formula	case	method	remark	result
gaseous Ta(NtBu)(NMe2)2	name: (tert-butylimido)bis(dimethylamido)tantalum	PBE0-D3(BJ)//ωB97X-D3(BJ)	not checked against measurements	vertical ionization energy 6.39 eV; adiabatic ionization energy 5.83 eV; vertical electron affinity 0.35 eV; adiabatic electron affinity 0.43 eV; anion vertical detachment energy 0.44 eV
gaseous CoO(OH)	name: hydroxooxocobalt	r²SCAN-D4//ωB97X-D3(BJ)	not checked against measurements; the double hybrid and the other functionals disagree	vertical ionization energy 10.32 eV